{"formula": "Al₄YLa", "sg": "I-4m2, tetragonal", "xc": "PET-OMAD-S (machine-learned potential)", "energy of mixing ΔE_mix (reference states: YAl₂ and LaAl₂, both in space group Fd-3m) [meV per atom]": 28.35}